r2SCAN-D4//ωB97X-D3(BJ) predicts that an intermediate of the gas-phase ligand exchange NiCp2 + AlCl3 → NiCpCl + AlCpCl2 (spin multiplicity 3, containing both old and new bonds) (remark: not checked against measurements) has a H(298 K) − ΣH(free reactants, 298 K) of -60.0 kJ mol⁻¹.
DFT-r2SCAN predicts that (Zn, Ti)-codoped w-AlN with Zn on 16.7% and Ti on 16.7% of cation sites (zero stress, single Al32Zn8Ti8N48 SQS, homogeneous polarization switching via the nonpolar h-BN-like phase) (remark: the same calculation in r2SCAN+rVV10 missed its lab check; real films switch at far lower fields) has an intrinsic Ec from the steepest slope of the path (forward) of 22.1 MV/cm and an intrinsic coercive field from the maximum slope of the switching path, backward of 21.5 MV/cm.
ωB97X-D3(BJ) gives gaseous LuI2⁺ (singlet, cation of: lutetium diiodide) a harmonic wavenumber of normal mode 1 of 3 in order of increasing frequency of 42 cm-1, a harmonic wavenumber of normal mode 2 of 3 in order of increasing frequency of 217 cm-1 and a harmonic wavenumber of normal mode 3 of 3 in order of increasing frequency of 248 cm-1.
one-shot HSE06 on r2SCAN+rVV10 orbitals and geometries predicts that a freestanding MgO thin film with (110) surfaces and 10 cation layers derived from the Fm-3m rocksalt structure (2×2 cell, with 1 × (3 O replaced by 2 N) on each face per 50 Å² cell) (remark: not checked against measurements; the k-mesh can miss a band edge) has an ionization energy averaged over both surfaces of 5.14 eV, an electron affinity averaged over both surfaces of 2.43 eV and a calculated energy band gap (counting any surface states) of 2.72 eV.